Simulation summary

collision theory for hard spheres 5 Å across run on bimolecular gas-phase exchange GaHF2 + BH3 → GaH2F + BH2F (remark: not checked against measurements; no saddle was found, and the real rate may be far lower) finished: upper limit to log₁₀ k at 100 °C (high-pressure limit, k in cm³ molecule⁻¹ s⁻¹) = -9.2, upper limit to log₁₀ k at 200 °C (high-pressure limit, k in cm³ molecule⁻¹ s⁻¹) = -9.1, upper limit to log₁₀ k at 300 °C (high-pressure limit, k in cm³ molecule⁻¹ s⁻¹) = -9.1, upper limit to log₁₀ k at 400 °C (high-pressure limit, k in cm³ molecule⁻¹ s⁻¹) = -9.1
HSE06+D3(BJ) run on O dangling bond (backed by one Al) near the interface of amorphous Al2O3 on monolayer MoS2, 0.9 Å into the amorphous Al2O3 from interface 2, total charge 0, reaction: O-H → bare O + H on a nearby anion (remark: one path at one site in one model; the atom ends bonded to another, not bare; a route with other bond changes is lower; not checked against measurements) finished: activation energy of the reverse reaction = 0.28 eV
ωB97M-V//ωB97X-D3(BJ) run on gas-phase ligand exchange Ti(CH3)2Cp2 + AlCl3 → Ti(CH3)2CpCl + AlCpCl2 (remark: not checked against measurements) finished: enthalpy of reaction at 298 K = 28.9 kJ/mol, molar Gibbs energy change on reaction at 100 °C and a pressure of 1 bar = 9.5 kJ/mol, molar Gibbs energy change on reaction at 200 °C and a pressure of 1 bar = 4.5 kJ/mol, molar Gibbs energy change on reaction at 300 °C and a pressure of 1 bar = -0.6 kJ/mol, molar Gibbs energy change on reaction at 400 °C and a pressure of 1 bar = -5.7 kJ/mol
PBEsol ΔSCF on r2SCAN+rVV10 geometries run on amorphous HfO2 surface at a coverage of 6.7 OH per nm², N atom (bonded to 2 C and Mo; one of 2 alike) of intact adsorbed Mo(NMe2)4, coverage 0.84 per nm² (remark: not checked against measurements; one small patch, and a learned potential made the glass; a lower magnetic state wasn't used; at best metastable, as a reacted form is lower) finished: N 1s XPS binding-energy shift relative to N bonded to 2 C and Mo in gaseous tetrakis(dimethylamino)molybdenum = -0.55 eV
DD-RSH-CAM run on Al2SbAs [P-4m2], I_Sb, an ordered alloy (remark: spin-orbit coupling matters here, and is left out) finished: (2+/0) transition level above the valence band = 1.16 eV, (2+/0) transition level below the conduction band = 0.26 eV
r2SCAN ΔSCF on r2SCAN+rVV10 geometries run on bare (0001)-oriented β-Si3N4 surface, C atom (in C12H9Co2O6; bonded to C and 2 Co, and to Si of the surface) of reacted dicobalt hexacarbonyl tert-butylacetylene (split into C12H9Co2O6 (on N and Si) and H (on N)), coverage 0.67 per nm² (remark: not checked against measurements; the surface is metastable, as it has a lower form; other products may be lower) finished: core-level C 1s binding-energy shift (relative to C bonded to H, C and 2 Co in gaseous CCTBA) = -1.35 eV, initial-state part of the C 1s shift (relative to C bonded to H, C and 2 Co in gaseous CCTBA) = -0.25 eV, final-state (screening) part of the C 1s shift (relative to C bonded to H, C and 2 Co in gaseous CCTBA) = -1.10 eV
B3LYP-D4/C-PCM run on second transition state in the aqueous cleavage of the Si-O bond of Si(OSiH3)2(O⁻)-OSiH3 (a cluster model of SiO2 in an alkali) by water (helped by H3PO4), 3 further explicit waters, etchant at 1 mol/L, associative path; at this point: H transfer finished: Si(central)–O(leaving) bond length = 1.784 Å, magnitude of the unstable-mode frequency = 647 cm-1
r²SCAN run on Mo substituting for Si at the coincidence interface of tetragonal MoSi2(110) with bcc Ta(110), substituting on the most compressed Si site, one antisite atom per 1.06 nm², matched at 3:7 surface cells, rotated by 24.7°, Ta strained by 1.4% and -3.1% (remark: not checked against measurements; an idealized interface, with no sites tried inside the Ta) finished: ΔE_seg from a substitutional site in bulk MoSi2 (negative = attractive) = -0.65 eV